When the magnesium palladium silicide MgPd2Si2 (space group Cmcm, #63) is calculated with MACE-MPA-0 (machine-learned potential), the atomic volume is 17 Å³/atom.
When V2Cu3Pd3 (space group Fmmm) is calculated with MACE-MPA-0 (machine-learned potential), the atomic volume is 14 Å³/atom.
When intermetallic SrAgPb (space group P-62m, #189) is calculated with DFT (r2SCAN), the atomic volume is 28 Å³/atom.
We ran r2SCAN+D3(BJ) on CuSnO2 (space group Imma) (remark: not the ground state) and found that its atomic volume is 17 Å³/atom.